Computed values

NiSi2 (Fm-3m), +2.25% biaxial strain in the (110) plane, other dimensions held by MACE-MPA-0 (machine-learned potential) => lowest zone-center optical phonon frequency (negative if imaginary) 233.5 cm⁻¹
monoclinic NaHTe (P2_1/m, no. 11) by optB88-vdW => calculated minimum direct band gap 2.135 eV
tetragonal In3GaSb4 (I-42m, no. 121) by WC => cell volume per atom 33.6 Å^3/atom
Ge3S2Se2Te2 (P3m1) by TM => N(E) within ~0.2 eV of E_F 0.524 states/eV per atom
hexagonal MgTa2C (P6_3/mmc, no. 194) by AM05+SOC => N(E) within ~0.2 eV of E_F 0.296 states/eV per atom
tetragonal GaAl4As4P (I-4m2, no. 119) by r2SCAN => calculated band gap 1.72 eV
tetragonal Ir4NiPd3Si4 (I-42m, no. 121) by r2SCAN => lowest zone-center optical phonon frequency (negative if imaginary) 45.40 cm⁻¹
Ca3AlN3 (P4/mmm), +1% uniaxial strain along [001] by PET-OMAD-S (machine-learned potential) => energy difference ΔE with respect to the unstrained lattice 0.830 meV atom⁻¹, applied uniaxial stress (σ > 0 for tension) 1.688 GPa
rhombohedral PbSc2GeO6 (R3, no. 146) by HISS => cell volume per atom 12.1 Å^3/atom
rock-salt YSb (Fm-3m, no. 225) by r2SCAN (remark: doubtful) => Hill shear modulus 40.29 GPa, polycrystalline Young's modulus (Hill) 99.84 GPa, second-order elastic constant C11 151.8 GPa, Voigt-Reuss-Hill Poisson ratio ν_VRH 0.239, longitudinal wave speed c_L in a polycrystal 4.483 km/s, shear sound speed (polycrystalline) 2.625 km/s
SeO2 (Pmc21) by r2SCAN+D3(BJ) => calculated minimum direct band gap 4.412 eV
cubic KNa2Sb (Fm-3m, no. 225), -0.8% equibiaxial strain in (001) by LDA => cell volume per atom 26.3 Å^3/atom
MgCd2Te3 (Cmc21), -2.25% uniaxial strain along [001] by PBEsol => lowest zone-center optical phonon frequency (negative if imaginary) 27.23 cm⁻¹
monoclinic ScAgSe2 (C2/m, no. 12) by PET-OMAD-S (machine-learned potential) => heat of formation -1.10 eV atom⁻¹
orthorhombic Ba2Mg2SeS3 (Pmm2, no. 25), uniaxial [001] strain of +1% by PBEsol => calculated minimum direct band gap 1.978 eV
monoclinic Ga2AlInAs3Sb (Cm, no. 8) by PBEsol => cell volume per atom 25.4 Å^3/atom
orthorhombic SO2 (Aea2, no. 41) by rVV10 => calculated band gap 2.37 eV
rhombohedral BaSnO3 (R-3c, no. 167) by r2SCAN (remark: doubtful: this method may have relaxed the cell to another structure than the given one; without LO-TO splitting) => highest-frequency Γ mode without LO–TO splitting 615 cm⁻¹ [experiment: BaSnO3 (cubic perovskite, Pm-3m): highest zone-centre phonon = 723 cm⁻¹ (single crystal, LO3 mode, flux-grown, far-IR spectroscopy)]
wurtzite BeTe, at p = 1 GPa by r2SCAN => dilatation ΔV/V -1.614 %
tetragonal Pd2CuIn (P4/mmm, no. 123) by r2SCAN => phonon-limited basal-plane resistivity at 300 K 9.804 uOhm cm, e-ph resistivity at 300 K (I ∥ c) 5.596 uOhm cm, λ_ep 0.166, conduction-electron mean free path at 300 K 23.75 nm
kesterite Cu2ZnGeTe4, uniaxial [100] strain of +1% by SevenNet-l3i5 (machine-learned potential) => energy difference ΔE with respect to the unstrained lattice 0.268 meV atom⁻¹, applied uniaxial stress (σ > 0 for tension) 0.310 GPa
orthorhombic Hf2MnNi (Immm, no. 71) by MACE-MPA-0 (machine-learned potential) => highest zone-center phonon frequency of the computed cell 179.0 cm⁻¹
hexagonal Nb2Cu3Ag (P-6m2, no. 187) by BLYP (remark: doubtful: it includes the strain energy of another functional's geometry) => excess enthalpy over a mechanical mixture of P6/mmm NbCu2 and P6/mmm NbAg2 39.13 meV atom⁻¹
triclinic Cd4Hg2S4TeSe (P1, no. 1), (001) biaxial strain, ε_∥ = +4.5%, ε_⊥ = 0 by MACE-MPA-0 (machine-learned potential) => lowest zone-center optical phonon frequency (negative if imaginary) 18.00 cm⁻¹
tetragonal BaGaInS4 (P4/nbm, no. 125), in the SrGaInS4 lattice by HSE06 => calculated minimum direct band gap 3.742 eV
trigonal TaMoS3Te (P3m1, no. 156), +2% equibiaxial strain in (0001) by r2SCAN+rVV10 (remark: doubtful: a missing or small moment may come from starting with too little spin, or none) => net magnetization 0.00 Bohr magnetons per atom
trigonal InGeSbS (P3m1, no. 156) by r2SCAN+rVV10 => heat of formation -0.30 eV atom⁻¹
tetragonal Ti2FeIr2NiAl2 (P-4m2, no. 115) by HSEsol => calculated band gap 0.00 eV
rhombohedral Cu3TaS3Te (R3m, no. 160), strained +1.12% in shear between [0001] and [1-100] by PET-MAD-S 1.6 (machine-learned potential) (remark: without LO-TO splitting) => highest-frequency Γ mode without LO–TO splitting 417 cm⁻¹
triclinic SrLaZnNbO6 (P1, no. 1) by PBEsol (remark: doubtful) => harmonic mean of the directional hole effective masses 0.741 m_0
Mg2Zn2S3Te (Amm2) by MS-PBEl => electron effective mass m* 0.22 m_0
hexagonal Co6ZnGaSn4 (P6/mmm, no. 191) by BLYP+SOC => N(E) within ~0.4 eV of E_F 0.985 states/eV per atom, largest single-site spin moment (m_max) 0.679 μB, maximum on-site orbital magnetic moment (absolute value) 0.067 μB